Calculated properties

a-In-Ga-O (cation ratio In:Ga = 1:2), O atom (bonded to 1 In and 2 Ga; 3.60 Å from the defect) at an O vacancy (charge +2; the missing O was bonded to 2 In and 1 Ga; nearest metals In at 1.6 Å, Ga at 2.6 Å, In at 2.6 Å, Ga at 3.1 Å and Ga at 3.6 Å)
functional: HSE06 on r2SCAN geometries
remark: such values missed their lab check; a learned potential made the glass; includes a lasting rearrangement of the glass
quadrupole coupling C_Q of ¹⁷O: 5.66 MHz

Ta4Pd3Te16 (space group C2/m), structure optimized with r2SCAN, axes chosen so that a > c > b
functional: LAK + Boltzmann transport with a constant relaxation time
remark: the same calculation in r2SCAN missed its lab check on Hall coefficients for a constant mean free path; without dispersion, so weakly bound layers or chains may lie too far apart; the mean Hall coefficient's sign depends on the scattering that is assumed; may not be converged; so anisotropic that a polycrystal's value can lie far from the mean
ordinary weak-field Hall coefficient at 295 K (negative if electron-like) (averaged over directions): -1.71 ×10⁻¹⁰ m³/C